r2SCAN+rVV10 gives TlCdCl3 (Pnma) an average Bader volume per Tl atom of 28.8 Å3, an average Bader volume per Cd atom of 15.9 Å3 and an average Bader volume per Cl atom of 28.0 Å3.
r2SCAN gives CuAg3Au4 (I4/mmm, no. 139) a CIELAB lightness of 88, an a* coordinate in CIELAB color space of 4, a CIELAB b* of 25 and a C* of 26.
r2SCAN+rVV10 shifted to the HSE06 gap predicts that LuOI (P4/nmm) has a threshold energy for direct absorption of 1 per micrometer of 4.94 eV, a calculated blueshift of the absorption onset from the bandgap of 0.74 eV, a threshold energy for direct absorption of 10 per micrometer of 5.24 eV, a direct-transition absorption coefficient α(589 nm) of 0.00 per μm and a limiting efficiency of a 0.5-micrometre-thick solar cell based on the direct absorption spectrum of 0.0 %.
r2SCAN+rVV10 gives RbSnClF2 (Cm, no. 8) a 3p orbital population per Cl atom (occupied states) of 5.6, a centre of gravity of the occupied Cl 3p states with respect to the top of the valence band of -2.14 eV, a 2p orbital population per F atom (occupied states) of 5.7 and a centre of gravity of the occupied F 2p states with respect to the top of the valence band of -3.72 eV.